Calculated properties

| crystal | symmetry | case | method | remark | ¹⁷O A_iso [MHz] | anisotropic part b of the ¹⁷O hyperfine interaction (A∥ = a_iso + 2b) [MHz] |
|---|---|---|---|---|---|---|
| ordered Hf0.5Zr0.5O2 | Pc, No. 7 | Hf-site Au (Au_Hf), polar orthorhombic phase, Hf and Zr in alternate (001) planes, charge -2, spin 1/2, about C1 symmetry, nucleus: O with 1 Hf at 2.14 Å, 2 Zr at 2.15 to 2.23 Å and 1 Au at 2.24 Å, 2.24 Å from the atom with the most spin | r2SCAN on HSE06 geometries | in a test radical the isotropic part was over 25% off the all-electron value | -56.4 | -15.2 |